Simulation summary

We ran LAK on r2SCAN geometries on an O atom (bonded to 2 In and 1 Zn; 2.98 Å from the defect) at an O vacancy (charge +2; the missing O was bonded to 1 In and 2 Ga; nearest metals Ga at 1.9 Å, Ga at 2.0 Å, In at 2.4 Å, Ga at 3.3 Å and Ga at 3.5 Å) in reduced-density amorphous InGaZnO₄ (ρ = 4.75 g cm⁻³) (remark: such values missed their lab check; a learned potential made the glass) and found that its ¹⁷O quadrupole coupling constant (C_Q) is 5.74 MHz.